| compound | symmetry | system | functional | ZT at optimal n-type doping (T = 300 K, calculated κ_L) |
|---|---|---|---|---|
| Ba3CeTe7 | Imm2 | - | derived from AMSET without the carriers' screening of phonons (r2SCAN's bands fitted to HSE06's, with spin-orbit coupling), and from the phonons' Boltzmann equation (r2SCAN+rVV10) | 0.4732 |
| Ge4Se3S | P-1 | - | derived from AMSET without the carriers' screening of phonons (r2SCAN's bands fitted to HSE06's, with spin-orbit coupling), and from the phonons' Boltzmann equation (r2SCAN+rVV10) | 0.244 |
| BaPo | Fm-3m | - | derived from AMSET without the carriers' screening of phonons (r2SCAN's bands fitted to HSE06's, with spin-orbit coupling), and from the phonons' Boltzmann equation (r2SCAN+rVV10) | 0.0292 |
| AgGaTe2 | I-42d | temperature: 300, bands: hse06, carriers: electrons, doping: 19 | derived from AMSET without the carriers' screening of phonons (r2SCAN's bands fitted to HSE06's, with spin-orbit coupling), and from the phonons' Boltzmann equation (r2SCAN+rVV10) | 0.102 |